DFT results

| crystal | space group | theory | result |
|---|---|---|---|
| Ca2Ga2Si | C2/m, no. 12 | DFT-r2SCAN | elastic modulus c46 -6.1 GPa |
| Bi3Mg2Ni3V | Cc, no. 9 | DFT-r2SCAN | theoretical bandgap 0.1 eV |